{"formula": "VTiSi4", "sg": "C2/m", "xc": "PBEsol", "mean distance from V to its 10 nearest neighbours [Å]": 2.594}